Simulation summary

At the PET-OMat-S (machine-learned potential) level, Ti₃MoSi₂ (P3̄m1) shows a C44 of 47.99 GPa, a Poisson's ratio (Voigt–Reuss–Hill average) of 0.330, a longitudinal wave velocity of the polycrystalline aggregate of 6.628 km/s, a polycrystalline transverse sound velocity of 3.338 km/s and an elastic-constant Debye temperature TD of 453.2 K.
At the DFT-PBEsol level, Sr₄Mg₂BiAsSb₂ (Pm) (with the lattice vectors of Ba₄Mg₂BiAsSb₂) shows a lowest zone-centre optic mode frequency (negative when imaginary) of 39.80 cm⁻¹.
According to DFT-PBEsol, Y₄AsP₂Te (Cmmm) has a lowest zone-centre optic mode frequency (negative when imaginary) of 90.07 cm⁻¹.
At the DFT (LDA) level, VOs (Pm3̄m) shows a mean density of states in a window of roughly ±0.2 eV centred on EF of 1.299 states/eV per atom and a mean Fermi velocity ⟨vF⟩ of 3.930 10⁵ m/s.